wurtzite GaN doped with 8.33% In on the cation sites, (0001) growth plane, -1% biaxial strain, one quasi-random Ga44In4N48 simulation cell, free of domain walls / r2SCAN+rVV10 / clamped-ion piezoelectric constant e33 -0.90 C/m² / internal-strain part of the piezoelectric constant e33 1.63 C/m² / clamped-ion elastic constant C33 467 GPa
Zr (space group P6_3/mmc, No. 194), interstitial ruthenium (Ru_i) diffusion / r²SCAN (remark: not checked against measurements; activation energies built on it missed their lab check) / migration barrier (in all three dimensions) 0.26 eV
w-AlN, arsenic substituting for aluminum (As_Al), charge state -2, off-center As, free-carrier scattering neglected, defect concentration 1×10²⁰ cm⁻³, directionally averaged / PBEsol (partly with r2SCAN force constants) + T-matrix and Boltzmann transport (remark: the same calculation in r2SCAN missed its lab check on dopants that give free carriers; the defect's scattering is probably a little low; from a small supercell, whose images affect the defect strongly) / reduction of the lattice thermal conductivity at 300 K 74 % / added thermal resistivity at 300 K 9.0 m K/kW
bare TiN(100), reaction Hf(NEtMe)4 → Hf(NEtMe)3* + NEtMe* (dissociative adsorption), 1.16 nm² cell / r2SCAN+rVV10 (remark: not checked against measurements) / reaction energy (from the separated reactants to the product) -2.41 eV / reaction energy (from the separated reactants to the product, at the best site found) -2.64 eV
zinc-blende ZnTe, germanium substituting for zinc (Ge_Zn) / HSE / distance from the Ge atom to its nearest neighbour, Zn (charge -2) 2.42 Å / displacement of the Ge atom from the lattice site (charge -2) 0.92 Å
CHCHCHC adsorbed on Rh(111) already carrying 3.0 I adatoms per square nanometre, supercell area of 1.01 nm² / rev-vdW-DF2 (remark: this method missed its lab check on clean surfaces) / formation energy (against CH4(g) and H2(g)) 3.89 eV / change in adsorption energy from the clean surface (positive if weaker) 0.19 eV
amorphous InGaZnO4 of low density (4.75 g/cm³), O atom (bonded to 3 In and 1 Zn; 3.19 Å from the defect) at interstitial H (charge +1; as a hydroxyl; nearest metals In at 2.8 Å, In at 2.8 Å, Ga at 2.8 Å, In at 2.9 Å and Ga at 2.9 Å) / LAK on r2SCAN geometries (remark: such values missed their lab check; a learned potential made the glass) / quadrupole coupling C_Q of ¹⁷O 2.38 MHz
F in an interstitial site at the commensurate NiAl(110)/TaN(0001) interface, TaN in the WC-type structure with Ta termination, 1.51 nm² of interface per solute atom, surface cell ratio 13:20, relative rotation 16.1°, residual TaN strain 1.5% / -0.6% / r²SCAN (remark: this method missed its lab check; an idealized interface, with no sites tried inside the TaN; the host has moments that may be an artifact; the conductor would break within itself first) / Rice-Wang change in the work of separation per solute atom (negative if embrittling) (solute on the TaN fracture surface) -3.83 eV / change in the work of separation per area (solute on the TaN fracture surface) -0.41 J/m²
SiO2(101) (α-cristobalite, OSiMe3: 2.4 nm⁻², OH: 2.4 nm⁻²), O atom (bonded to O and Si of the surface; accepting an H bond from O) of adsorbed atomic O, surface coverage 0.61 nm⁻² / HSE06 ΔSCF on r2SCAN+rVV10 geometries (remark: not checked against measurements; one of several forms of this termination; at best metastable, as a reacted form is lower; a bond of the surface opens; less sure, as electrons probably drifted into a level that the hole pulls down) / core-level O 1s binding-energy shift (relative to O bonded to 2 H in gaseous H2O) -1.40 eV
gaseous CoCl2(OH2), name: aquadichlorocobalt / binary-encounter-Bethe (BEB) theory on Hartree-Fock orbitals with an ωB97M-V threshold (remark: not checked against measurements; Hartree-Fock's electronic state may differ from DFT's) / total electron-impact ionization cross section at 100 eV 11.5 Å² / total electron-impact ionization cross section at 200 eV 9.37 Å² / total electron-impact ionization cross section at 500 eV 5.74 Å² / total electron-impact ionization cross section at 1000 eV 3.56 Å²
zinc-blende InAs (space group F-43m, No. 216), boron substituting for arsenic (B_As), charge -2, defect conc. 1E20 cm-3, w/o free-carrier scattering / PBEsol (partly with r2SCAN force constants) + T-matrix and Boltzmann transport (remark: the same calculation in r2SCAN missed its lab check on dopants that give free carriers; the host's gap nearly or wholly closes in this functional) / mean phonon-defect scattering rate from the mass change alone (0.5 THz) 0.022 ns⁻¹ / mean phonon-defect scattering rate from the mass change alone (1 THz) 0.52 ns⁻¹ / mean phonon-defect scattering rate from the mass change alone (1.5 THz) 7.4 ns⁻¹ / mean phonon-defect scattering rate from the mass change alone (2 THz) 9.9 ns⁻¹
Pca2₁ HfO2 with 3.12% Ca on cation sites, compensated by vacancies on 1.56% of O sites, (111) epitaxial film, biaxial strain of -3%, alloy modelled by one Hf31CaO63 SQS, spatially uniform switching where the spacer layers turn polar and the polar layers turn into spacers / GGA-PBEsol (remark: not checked against measurements) / switching barrier 43.2 meV per formula unit / energy of the reversed state relative to the start, with the dopants left in place 33.1 meV per formula unit / spontaneous polarization (half the charge switched along c) 52.8 μC/cm²
[Cr(OH)4(H2O)2]⁻(aq), octahedral structure, 2S + 1 = 4 / B3LYP-D4/C-PCM with no outer waters / highest harmonic wavenumber 3825 cm-1
diamond-cubic Ge (space group Fd-3m, No. 227), zinc in an interstitial position (Zn_i), ground-state configuration in each charge state / DD-r2SCAN / relaxation volume (charge +1, Fermi level at the valence band top) 17.4 Å³ / relaxation volume (charge +1, Fermi level at the conduction band bottom) 25.2 Å³ / slope of the formation energy with tensile biaxial strain in the (001) plane (charge +1, Fermi level at the valence band top) -104 meV/% / slope of the formation energy with tensile strain under uniaxial stress along [110] (charge +1, Fermi level at the valence band top) -51 meV/%
gas-phase dissociative ionization e⁻ + LaMe3 → LaMe2 + CH3⁺ + 2 e⁻ / PBE0-D3(BJ)//ωB97X-D3(BJ) (remark: not checked against measurements) / thermochemical threshold energy at 0 K 12.63 eV
dissociation of adsorbed SiCl3OCH3 into adsorbed CH3O and SiCl3 on the Si-terminated NbSi2(10-12) surface / rev-vdW-DF2 (remark: this method missed its lab check; DFT didn't follow the whole path) / activation barrier from the adsorbed reactant 0.43 eV / energy of the transition state relative to the gas-phase reactant -0.08 eV
polar orthorhombic (Pca21) Hf0.5Zr0.5O2 with In on 12.5% of the cation sites and Ta on 12.5% of the cation sites, stress-free, one quasi-random Hf12Zr12In4Ta4O64 cell, uniform polarization reversal through the tetragonal structure / r²SCAN (remark: the same calculation in r2SCAN+rVV10 missed its lab check; real films switch at far lower fields) / intrinsic coercive field from the path's steepest slope (forward) 12.0 MV/cm / intrinsic coercive field from the path's steepest slope (backward) 11.7 MV/cm
gas-phase reaction ScCl3(OH2) → ScCl3 + H2O / r2SCAN-D4//PBE0-D3(BJ) (remark: not checked against measurements) / bond dissociation enthalpy at 298 K 120.1 kJ/mol
HfO2 in non-crystalline form, reaction Hf-O + CH3OH → Hf-OCH3 + H-O of one molecule with one Hf-O bond, at one representative 2.17 Å Hf–O bond, attacked Hf coordinated by 7 O, leaving O by 4 Hf at 101°, 106° and 130° to that bond / r2SCAN+rVV10 (remark: barely checked against measurements; a learned potential made the glass; other bonds change too; probably about 0.2 eV too low, to judge by coupled cluster on molecules; the search is unsure in glasses with a metal; the attacked bond doesn't fully break; a higher saddle may lie on the way) / activation barrier (from the molecule's lowest state beside the bond) 1.03 eV
atomic O adsorbed on bare monoclinic ZrO2(-111), coverage of 0.75 nm⁻² / RPBE-D3//r2SCAN+rVV10 (remark: not checked against measurements) / adsorption energy (negative if bound) -2.57 eV / adsorption energy (against half a free O2 molecule) 0.33 eV
zinc-blende Si0.5Ge0.5, silicon-site vacancy next to boron substituting for germanium (V_Si–B_Ge), ordered alloy phase, net charge 0, electron spin 1/2, defect symmetry ≈ Cs / HSE / net spin on all the B atoms 0.00 electrons / net spin on all the Ge atoms 0.72 electrons / net spin on all the Si atoms 0.28 electrons
amorphous 4:1:1 indium-gallium-zinc oxide, metal with a share of the trapped electrons at an O vacancy (charge 0) / r²SCAN (remark: such values missed their lab check, which had only other elements; a learned potential made the glass; some sites may ionize in a larger cell; some sites aren't minima in HSE06; some sites include a lasting rearrangement of the glass) / size of the quadrupole coupling C_Q of ¹¹⁵In (mean over 16 sites where that is In) 233 MHz / size of the quadrupole coupling C_Q of ¹¹⁵In (lowest of 16 sites where that is In) 105 MHz / size of the quadrupole coupling C_Q of ¹¹⁵In (highest of 16 sites where that is In) 327 MHz / scatter (1σ) of the size of the quadrupole coupling C_Q of ¹¹⁵In (over 16 sites where that is In) 65 MHz / size of the quadrupole coupling C_Q of ¹¹⁵In (mean over the 11 sites where it's bonded to 4 O) 253 MHz / size of the quadrupole coupling C_Q of ¹¹⁵In (mean over the 3 sites where it's bonded to 5 O) 188 MHz
amorphous 3:2:1 indium-gallium-zinc oxide, O atom (bonded to 2 In and 1 Ga; 3.30 Å from the defect) at interstitial H (charge +1; as a hydroxyl; nearest metals In at 2.4 Å, In at 2.6 Å, Ga at 2.6 Å, Ga at 2.6 Å and Zn at 2.7 Å) / r²SCAN (remark: such values missed their lab check; a learned potential made the glass) / quadrupole coupling C_Q of ¹⁷O 4.85 MHz / field-gradient asymmetry η 0.76
Al_5 cluster adsorbed on Cu(100), most stable configuration found, no reaction with the surface / GGA-PBEsol (remark: the same calculation in r2SCAN+rVV10 missed its lab check; a larger cell may hold a lower, longer shape) / binding energy per atom against isolated adatoms (positive if bound) 0.20 eV / energy to detach one atom as an isolated adatom 0.17 eV / energy per atom relative to the bulk metal -0.24 eV / binding energy per atom against free atoms (positive if bound) 4.05 eV / energy to split into adsorbed clusters of 3 and 2 atoms 0.53 eV